DFT results

formula & space group & theory & result \\
\hline
Ta-Ru-Al compound TaRu$_5$Al$_4$ & P4/mmm, tetragonal & PBEsol & stiffness matrix element C33 378.3 GPa; stiffness matrix element C44 117.6 GPa; VRH Poisson's ratio 0.280; speed of sound (longitudinal, polycrystalline) 6.324 km s⁻¹; transverse sound velocity v$_t$ of the polycrystalline aggregate 3.496 km s⁻¹; Debye temperature (elastic) 484.4 K \\
magnesium cadmium zinc selenide Mg$_2$CdZnSe$_4$ & I$\bar{4}$2m, tetragonal & TASK & harmonic mean of the directional hole effective masses 0.503 mₑ \\
silver lead sulfide Ag$_2$PbS$_3$ & Cmc2$_1$, orthorhombic & LDA & enthalpy of formation -0.16 eV per atom \\
InKSi$_2$O$_6$ & C2/c, monoclinic & r2SCAN & mean atomic volume 12.3 Å³/atom \\
Nb4GeSiN2 & P-6m2 & PBEsol & lowest Γ-point phonon frequency excluding acoustic modes (imaginary reported as negative) 102.5 cm⁻¹; phonon contribution to the basal-plane electrical resistivity at 300 K 29.49 μΩ·cm; c-axis electron-phonon resistivity at 300 K 26.44 μΩ·cm; λ$_{ep}$ 0.715; electron mean free path λ (300 K) 4.344 nm \\
lithium cadmium lead oxide Li$_2$CdPbO$_4$ & I$\bar{4}$2m, tetragonal & PBEsol & stiffness matrix element C33 43.28 GPa; stiffness matrix element C44 29.91 GPa; VRH Poisson's ratio 0.338; speed of sound (longitudinal, polycrystalline) 3.662 km s⁻¹; transverse sound velocity v$_t$ of the polycrystalline aggregate 1.811 km s⁻¹; Debye temperature (elastic) 259.9 K \\
Hf2Pd2LiAg & Amm2 & LDA & mean atomic volume 16.3 Å³/atom \\
CdIn2SiO6 & R-3 & PBEsol+D3 & mean atomic volume 11.3 Å³/atom \\